Computed values

With r2SCAN molecular dynamics, we obtain for the recoil ejection of Hf from the surface of fluorinated monoclinic HfO2(001), with 7.6 bridging F per nm² (kick along the outward normal to the Hf atom, which has 4 Hf-O and 2 Hf-F bonds to the surface and lies 1.13 Å below the highest atom, 1.06 nm² cell at 0 K) (remark: not checked against measurements) an outward kinetic energy left to the HfF2O once it has escaped (estimated after a recoil of 21.52 eV) of 7.04 eV and an outward kinetic energy left to the HfF2O once it has escaped (estimated after a recoil of 35.87 eV) of 19.55 eV.